DFT results

Compound	Space group	Method	Volume [Å^3/atom]
Pt3Hg3ZnSn	Pmm2	DFT (LDA)	17.6